Calculated properties

splitting of Al(CH₃)₃* into Al(CH₃)₂* and CH₃* on the (321) face of molybdenum with preadsorbed chlorine at 7.2 × 10¹⁴ cm⁻², 1.11 nm² cell | harmonic transition-state theory on optB88-vdW//rev-vdW-DF2 (remark: the same calculation in rev-vdW-DF2 missed its lab check on clean surfaces' barriers; the layer rearranges into a higher form than its reference, and a lower one may exist; may be too fast, as any rise to the separated fragments isn't counted) | log10 γ (reaction probability per gas-phase collision with the surface, no blocking by the layer, 300 °C) -3.8
HfZrO4 (P-1), interstitial Au, an ordered alloy | DFT-HSE06 (remark: this charge state isn't settled) | nearest-neighbor Au-O distance (charge state -2) 2.24 Å | nearest-neighbor Au-O distance (charge state -3) 2.29 Å
wurtzite GaN with 2.08% Li and 4.17% Si on the cation sublattice, stress-free, one quasi-random Ga45Si2LiN48 cell | HSE06 on r2SCAN+rVV10 geometries (remark: this method missed its lab check) | calculated bandgap energy (counting any defect levels) 2.9 eV
gas-phase dissociation In(allyl)Me2⁻ → In(allyl)Me⁻ + CH3 | ωB97M-V//ωB97X-D3(BJ) (remark: not checked against measurements; a structure keeps a stray imaginary mode) | dissociation energy at 0 K 1.55 eV
gas-phase reaction of RhCl₃ with Cl₂ giving the oxidative-addition product RhCl₅ | ωB97X-D3(BJ) (remark: the path may end in a higher isomer of the product) | internuclear distance R(Cl–Cl) of the broken bond in the product structure 4.46 Å | bond order (Mayer) of the cleaved chlorine–chlorine bond in the reaction product 0.10 | length of the shorter newly formed Rh–Cl bond in the product 2.18 Å | product-state Mayer bond order of the shorter Rh-Cl bond formed 1.05 | Rh-Cl distance of the longer new bond in the product 2.34 Å | longer new Rh-Cl bond in the product, Mayer bond order 0.63
α-cristobalite SiO₂(101) with a single-silanol density of 4.9 nm⁻², band of the Hf-O stretch of OH bonded to Hf (mixed with the bend of OH bonded to Hf; one mode per cell) at the reacting site before the step O-HfCl(OH)2* + H2O → O-Hf(OH)3* + HCl (earlier: HfCl4 binds at O-H and loses Cl as HCl, then H2O replaces the grafted group's Cl with OH, releasing HCl (twice)), 1.6 nm² cell | r2SCAN+rVV10 (remark: such values missed their lab check in r2SCAN+rVV10) | band position (harmonic approximation) 637 cm^-1
gas-phase protolysis Pt(CH3)CpF2 + HF → PtCpF3 + CH4 | ωB97X-D3(BJ) | reaction entropy change ΔS at 298 K and a pressure of 1 bar -3.8 J/(mol K) | ΣZPE(products) − ΣZPE(reactants) 1.9 kJ mol⁻¹
the gas-phase dissociation YCp2Br⁻ → YCp2⁻ + Br | ωB97M-V//ωB97X-D3(BJ) (remark: not checked against measurements; spin-contaminated) | dissociation energy at 0 K 5.10 eV
dissociation of adsorbed MoOBr into MoBr* and O* on Si-terminated Mo₅Si₃(110) | optB88-vdW//rev-vdW-DF2 (remark: the same calculation in rev-vdW-DF2 missed its lab check; the saddle has no imaginary mode on a rigid slab) | forward activation barrier from the adsorbed reactant 0.34 eV
3R-molybdenum(IV) sulfide (R3m, no. 160), Sr replacing Mo (Sr_Mo) | r2SCAN+rVV10 (remark: this charge state isn't settled) | Bader charge on Sr for defect charge state q = 0 1.32 e | Bader charge on Sr for defect charge state q = -3 1.25 e
monoclinic As2Se3 (P21/c), Nb on As's site, on the 4e site with 3 Se neighbours at a mean 2.43 Å | DD-RSH-CAM | nearest-neighbor Nb-Se distance (charge state -2) 2.36 Å | magnitude of the Nb displacement from its lattice site for defect charge -2 1.30 Å
Ru (P63/mmc), Cu-S pair (Cu on Ru's site and S on Ru's site), 96-site supercell, 3.42 Å apart, on lattice sites 3.79 Å apart, sharing 4 host neighbours | DFT-r2SCAN | change in relaxation volume upon pair formation 0.1 Å^3 | largest displacement among the host lattice atoms 0.07 Å | Cu Bader charge 0.06 e | nearest Cu–Ru separation 2.64 Å | Cu off-site displacement 0.01 Å | S Bader charge -0.54 e